Calculated properties

Q: What does LDA give for MnBi₂Te₄ (R3̄m, No. 166) (+3% biaxial strain in (0001), no Poisson relaxation)?
A: The magnetic moment is 0.71 μB/atom.

Q: What does PBEsol give for Fe₃Co₂Mn (P3̄m1, No. 164) ((0001) biaxial strain, ε = +1%)?
A: The magnetic moment is 2.09 μB/atom.

Task: estimate the HSE06 result for Ag2MnN2 (P-3m1).
Answer: magnetic moment 0.48 μB/atom

Q: What does PBE give for Ti₂NbMoO₈ (Pm, No. 6) (remark: doubtful)?
A: The magnetic moment is 0.12 μB/atom.

Task: estimate the r²SCAN result for half-Heusler DyPtBi.
Answer: magnetic moment 1.63 μB/atom

In experiments on Na2NiAlF7 (Imma), the saturation moment per atom is 0.00755 μB (spontaneous moment, extrapolated to 0 K, magnetisation).
Task: estimate the r²SCAN result for Na₂NiAlF₇ (Imma, No. 74).
Answer: magnetic moment 0.00 μB/atom

Task: estimate the PBE result for W₃VS₇Se (P3m1, No. 156) (+2% biaxial strain in (0001), no Poisson relaxation).
Answer: magnetic moment 0.07 μB/atom

Measurements on CoS2 (Pa-3) find a saturation moment per atom of 0.3 μB (pyrite).
Task: estimate the PBEsol result for CoS₂ (Pa3̄, No. 205).
Answer: magnetic moment 0.28 μB/atom

Q: What does PBE give for Pr2VCrO6 (P4/mmm)?
A: The magnetic moment is 0.89 μB/atom.

Experiment gives Ni (Fm-3m) a saturation moment per atom of 0.606 μB (fcc, 0 K).
Task: estimate the revPBE result for Ni (Fm3̄m, No. 225).
Answer: magnetic moment 0.62 μB/atom

Q: What does PBEsol give for MoSb (P63/mmc) (on the lattice of CrSb)?
A: The magnetic moment is 0.00 μB/atom.

Task: estimate the r²SCAN result for FeCoB2 (I-4m2).
Answer: magnetic moment 0.46 μB/atom